MoSeTe [P-3m1], sheet, 5 layers; PBE+D3(BJ) (remark: doubtful); electron affinity χ 3.72 eV
GeSb$_{2}$Se$_{4}$ [R3m], 2D sheet, 1L; HSE06 (remark: doubtful); electron affinity χ 5.53 eV
zinc-blende InP [F$\bar{4}$3m], (110)-oriented surface, 16.9 Å thick layer; GGA-PBE; electron affinity χ 4.30 eV [experiment: electron affinity = 4.38 eV (single crystal, (110) face, photoelectric threshold minus gap)]
AlScGaN$_{3}$ (aluminum scandium gallium nitride) [I4mm], (110)-oriented surface, 4.3 Å thick layer; GGA-PBEsol; electron affinity χ 2.87 eV
GaN (gallium nitride), film with its surfaces parallel to the (110) planes, t ≈ 11 Å, outermost Ga atoms replaced with In; GGA-PBE; electron affinity χ 4.38 eV
B2NP [R3m], (11-20) surface, 8.7 Å film; GGA-PBEsol; electron affinity χ 4.70 eV
CdSnO$_{3}$ (cadmium tin oxide) [C2/m], (100)-oriented surface, 11.6 Å thick layer; r²SCAN; electron affinity χ 6.00 eV
Ca3In2As4 [Pnnm], (001) surface, 8.7 Å film; GGA-PBE; electron affinity χ 3.60 eV
ordered Sc$_{0.5}$Al$_{0.5}$N [P4/mmm], (110)-oriented surface, 6.5 Å thick layer; LDA; electron affinity χ 2.55 eV
zinc-blende AlAs [F-43m], (110) surface, 4.0 Å film; WC; electron affinity χ 3.73 eV [experiment: AlAs (F-43m): electron affinity = 3.5 eV (300 K)]
VCl3 [R-3], sheet, 2 layers; r2SCAN+rVV10; electron affinity χ 6.04 eV
Bi$_{2}$Sb$_{2}$Se$_{3}$Te$_{3}$ [Cm], 2D sheet, 1L; HSE06@PBE (remark: doubtful); electron affinity χ 4.61 eV
IrSbS [Pmn21], (100) surface, 7.7 Å film; LAK; electron affinity χ 4.85 eV
wurtzite MgO [P63mc], (11-20) surface, 13.2 Å film; GGA-PBEsol; electron affinity χ 2.55 eV [experiment: MgO (Fm-3m): electron affinity = 0.85 eV]
BiSbTe$_{2}$Se [R3m], 2D sheet, 3 ML; r2SCAN+D3(BJ) (remark: doubtful); electron affinity χ 5.40 eV
Ga$_{2}$Al$_{2}$P$_{3}$As [Cm], (010)-oriented surface, 5.9 Å thick layer; HSE06@PBE; electron affinity χ 4.30 eV